Simulation summary

r2SCAN with HSE06 band edges run on Ba8Al10O5(BO3)12 (P-1), K on Ba's site, site 2i at 0.28 0.45 0.86, in the growth that favours it most (remark: further charges may be stable) finished: defect formation energy of the 0 charge state for E_F at the valence band edge = 1.10 eV, defect formation energy of the -1 charge state for E_F at the valence band edge = 2.96 eV